{"compound": "orthorhombic KGeNO", "space_group": "#29", "system": "(100) slab, thickness t = 8.6 Å", "method": "HSE", "mean distance to the closest neighbouring atom [Å]": 1.970, "geometric slab thickness excluding atomic radii [Å]": 7.175, "shortest interatomic distance [Å]": 1.700}
{"compound": "orthorhombic Pb3S2Se", "space_group": "#71", "system": "(001) slab, thickness t = 12.7 Å", "method": "HSE", "mean distance to the closest neighbouring atom [Å]": 2.782, "geometric slab thickness excluding atomic radii [Å]": 11.02, "shortest interatomic distance [Å]": 2.753}
{"compound": "rhombohedral Li2BaMg2Si2", "space_group": "#166", "system": "(10-10) slab, thickness t = 6.5 Å", "method": "GGA-PBEsol", "mean distance to the closest neighbouring atom [Å]": 2.712, "geometric slab thickness excluding atomic radii [Å]": 6.325, "shortest interatomic distance [Å]": 2.542}
{"compound": "UIrSi3", "space_group": "I4mm", "system": "(100) surface, 4.1 Å film", "method": "GGA-PBEsol", "mean distance to the closest neighbouring atom [Å]": 2.502, "geometric slab thickness excluding atomic radii [Å]": 2.576, "shortest interatomic distance [Å]": 2.376}
{"compound": "V6Au", "space_group": "R-3", "system": "(10-10) surface, 9.7 Å film", "method": "r²SCAN", "mean distance to the closest neighbouring atom [Å]": 2.459, "geometric slab thickness excluding atomic radii [Å]": 8.752, "shortest interatomic distance [Å]": 2.350}
{"compound": "NP-LaPdSn", "system": "(001) slab, thickness t = 11.9 Å", "method": "r²SCAN", "mean distance to the closest neighbouring atom [Å]": 2.805, "geometric slab thickness excluding atomic radii [Å]": 10.51, "shortest interatomic distance [Å]": 2.675}
{"compound": "Pt3AgCu8", "system": "(001) film, approximately 13 Å thick, {111} in cubic notation, with nickel replacing the outermost copper", "method": "GGA-PBEsol", "mean distance to the closest neighbouring atom [Å]": 2.557, "thickness d from the bottommost to the topmost atom [Å]": 10.72, "distance from a substituted site to the nearest host atom in the film [Å]": 2.540}
{"compound": "Nb3AsP2", "space_group": "Fdd2", "system": "(100) surface, 3.6 Å film", "method": "GGA-PBEsol", "mean distance to the closest neighbouring atom [Å]": 2.500, "geometric slab thickness excluding atomic radii [Å]": 3.182, "shortest interatomic distance [Å]": 2.441}
{"compound": "orthorhombic Ca4AgCuN2", "space_group": "#38", "system": "(110) slab, thickness t = 5.7 Å", "method": "r²SCAN", "mean distance to the closest neighbouring atom [Å]": 2.265, "geometric slab thickness excluding atomic radii [Å]": 4.067, "shortest interatomic distance [Å]": 1.878}
{"compound": "tetragonal YZn2Ga2", "space_group": "#139", "system": "(100) slab, thickness t = 12.1 Å", "method": "r²SCAN", "mean distance to the closest neighbouring atom [Å]": 2.622, "geometric slab thickness excluding atomic radii [Å]": 10.59, "shortest interatomic distance [Å]": 2.395}
{"compound": "rhombohedral ordered Mg0.5Cd0.5Se0.75Te0.25", "space_group": "#160", "system": "(11-20) slab, thickness t = 10.8 Å", "method": "HSE", "mean distance to the closest neighbouring atom [Å]": 2.595, "geometric slab thickness excluding atomic radii [Å]": 9.738, "shortest interatomic distance [Å]": 2.511}
{"compound": "hexagonal UPdSn", "space_group": "#194", "system": "(10-10) slab, thickness t = 17.0 Å", "method": "GGA-PBEsol", "mean distance to the closest neighbouring atom [Å]": 2.787, "geometric slab thickness excluding atomic radii [Å]": 15.70, "shortest interatomic distance [Å]": 2.689}
{"compound": "cubic Mg6Ga2N", "space_group": "#225", "system": "(111) slab, thickness t = 14.9 Å", "method": "r²SCAN", "mean distance to the closest neighbouring atom [Å]": 2.319, "geometric slab thickness excluding atomic radii [Å]": 12.59, "shortest interatomic distance [Å]": 2.115}
{"compound": "Ba8Au2P", "space_group": "C2/m", "system": "(100) surface, 6.6 Å film", "method": "GGA-PBEsol", "mean distance to the closest neighbouring atom [Å]": 3.066, "geometric slab thickness excluding atomic radii [Å]": 3.917, "shortest interatomic distance [Å]": 2.839}
{"compound": "tetragonal Ag2InBS4", "space_group": "#82", "system": "(100) slab, thickness t = 5.5 Å", "method": "HSE", "mean distance to the closest neighbouring atom [Å]": 2.121, "geometric slab thickness excluding atomic radii [Å]": 4.372, "shortest interatomic distance [Å]": 1.905}
{"compound": "monoclinic Al2NP", "space_group": "#8", "system": "(010) slab, thickness t = 3.5 Å", "method": "HSE", "mean distance to the closest neighbouring atom [Å]": 1.920, "geometric slab thickness excluding atomic radii [Å]": 3.240, "shortest interatomic distance [Å]": 1.789}
{"compound": "MgPd5Ag4", "space_group": "P4/mmm", "system": "(110) surface, 4.5 Å film", "method": "r²SCAN", "mean distance to the closest neighbouring atom [Å]": 2.707, "geometric slab thickness excluding atomic radii [Å]": 2.676, "shortest interatomic distance [Å]": 2.650}
{"compound": "monoclinic ZrTaSn2Se8", "space_group": "#10", "system": "sheet, layer count 2", "method": "r2SCAN+D3(BJ)", "mean distance to the closest neighbouring atom [Å]": 2.638, "thickness d from the bottommost to the topmost atom [Å]": 9.658, "average spacing between adjacent layers [Å]": 6.200}
{"compound": "Y3FeAl3Sn2", "space_group": "P-62m", "system": "(10-10) surface, 12.4 Å film", "method": "r²SCAN", "mean distance to the closest neighbouring atom [Å]": 2.725, "geometric slab thickness excluding atomic radii [Å]": 10.81, "shortest interatomic distance [Å]": 2.574}
{"compound": "orthorhombic La2OSe2", "space_group": "#36", "system": "(110) slab, thickness t = 4.0 Å", "method": "GGA-PBEsol", "mean distance to the closest neighbouring atom [Å]": 2.476, "geometric slab thickness excluding atomic radii [Å]": 3.958, "shortest interatomic distance [Å]": 2.166}
{"compound": "tetragonal Ta4Ru3Al", "space_group": "#123", "system": "(110) slab, thickness t = 10.6 Å", "method": "r²SCAN", "mean distance to the closest neighbouring atom [Å]": 2.637, "geometric slab thickness excluding atomic radii [Å]": 9.122, "shortest interatomic distance [Å]": 2.475}
{"compound": "orthorhombic Mg4La2PtAg", "space_group": "#38", "system": "(010) slab, thickness t = 4.4 Å", "method": "r²SCAN", "mean distance to the closest neighbouring atom [Å]": 2.717, "geometric slab thickness excluding atomic radii [Å]": 2.945, "shortest interatomic distance [Å]": 2.608}
{"compound": "monoclinic CsAuTe2Se", "space_group": "#15", "system": "(110) slab, thickness t = 11.6 Å", "method": "HSE", "mean distance to the closest neighbouring atom [Å]": 2.812, "geometric slab thickness excluding atomic radii [Å]": 9.495, "shortest interatomic distance [Å]": 2.528}
{"compound": "monoclinic ordered HfS1.6Se0.4", "space_group": "#12", "system": "sheet, layer count 2", "method": "r2SCAN+D3(BJ)", "mean distance to the closest neighbouring atom [Å]": 2.552, "thickness d from the bottommost to the topmost atom [Å]": 9.209, "average spacing between adjacent layers [Å]": 5.993}